Computed values

Task: estimate the transition-state theory on optB88-vdW//r2SCAN+rVV10 result for HfCl4 adsorbed on a full inhibitor layer of 2,2,6,6-tetramethyl-3,5-heptanedione (enol) (bound by Hthd → C11H19O2* + ½ H2; 1.3 per nm²) on W(110) (clean surface) (1.48 nm² supercell) (remark: not checked against measurements; it binds more strongly between the inhibitors; rates may be too high at low temperature; with estimated vibrations).
Answer: Arrhenius E_des for intact molecular desorption at 250 °C 0.55 eV, log10 of the rate coefficient for molecular desorption in s⁻¹ at 150 °C 9.8, log10 of the rate coefficient for molecular desorption in s⁻¹ at 250 °C 11.1 and log10 of the rate coefficient for molecular desorption in s⁻¹ at 350 °C 12.0

Task: estimate the transition-state theory on rev-vdW-DF2//r2SCAN+rVV10 result for Mo(CO)6 adsorbed on a full inhibitor layer of methanesulfonic acid (bound by MeSO3H + OH* → CH3SO3* + H2O; 3.4 per nm²) on a-SiO2 slab with 4.1 surface OH per nm² (1.45 nm² supercell) (remark: not checked against measurements; one patch of a glass that a learned potential made; the slab has a lower form; with estimated vibrations).
Answer: Arrhenius E_des for intact molecular desorption at 250 °C 0.37 eV, log10 of the rate coefficient for molecular desorption in s⁻¹ at 150 °C 12.0 and log10 of the rate coefficient for molecular desorption in s⁻¹ at 250 °C 12.8

Task: estimate the transition-state theory on r2SCAN+rVV10 result for RuO4 adsorbed on Ru(0001), with a quarter layer of O in hcp hollows (2×2) (1.01 nm² cell) (remark: not checked against measurements; a lower, reacted state exists).
Answer: Arrhenius E_des for intact molecular desorption at 250 °C 3.71 eV, log10(ν_des / s⁻¹) for desorption of the intact molecule at 250 °C 17.1, log10 of the rate coefficient for molecular desorption in s⁻¹ at 150 °C -27.2, log10 of the rate coefficient for molecular desorption in s⁻¹ at 250 °C -18.7, log10 of the rate coefficient for molecular desorption in s⁻¹ at 350 °C -13.0 and log10 of the rate coefficient for molecular desorption in s⁻¹ at 450 °C -8.9

Task: estimate the transition-state theory on HSE06-D3(BJ)//r2SCAN+rVV10 result for RuO4 adsorbed on F/NH-terminated amorphous Si3N4 (4.3 F nm⁻², 4.3 NH nm⁻²) (1.16 nm² supercell) (remark: not checked against measurements; one patch of a glass that a learned potential made; the slab has a lower form).
Answer: Arrhenius E_des for intact molecular desorption at 250 °C 0.52 eV, log10 of the rate coefficient for molecular desorption in s⁻¹ at 150 °C 9.0, log10 of the rate coefficient for molecular desorption in s⁻¹ at 250 °C 10.2, log10 of the rate coefficient for molecular desorption in s⁻¹ at 350 °C 11.0 and log10 of the rate coefficient for molecular desorption in s⁻¹ at 450 °C 11.5

Task: estimate the transition-state theory on r2SCAN+rVV10 result for MoF6 adsorbed on a full inhibitor layer of ethanol (bound by EtOH + OH* → C2H5O* + H2O; 5.4 per nm²), less one molecule per cell, on amorphous Al2O3 with 7.2 OH per nm² (1.11 nm² cell) (remark: not checked against measurements; one patch of a glass that a learned potential made; the slab has a lower form; with estimated vibrations).
Answer: Arrhenius E_des for intact molecular desorption at 400 °C 0.76 eV, log10(ν_des / s⁻¹) for desorption of the intact molecule at 400 °C 18.3, log10 of the rate coefficient for molecular desorption in s⁻¹ at 250 °C 10.9 and log10 of the rate coefficient for molecular desorption in s⁻¹ at 400 °C 12.6

Task: estimate the transition-state theory on HSE06-D3(BJ)//r2SCAN+rVV10 result for tricarbonyl(trimethylenemethane)ruthenium adsorbed on a full inhibitor layer of butanethiol (bound by BuSH + OH* → C4H9S* + H2O; 3.3 per nm²) on a-HfO2 slab with 6.7 surface OH per nm² (1.19 nm² supercell) (remark: not checked against measurements; one patch of a glass that a learned potential made; with estimated vibrations).
Answer: Arrhenius E_des for intact molecular desorption at 250 °C 0.59 eV, log10 of the rate coefficient for molecular desorption in s⁻¹ at 150 °C 10.5, log10 of the rate coefficient for molecular desorption in s⁻¹ at 250 °C 11.9 and log10 of the rate coefficient for molecular desorption in s⁻¹ at 350 °C 12.8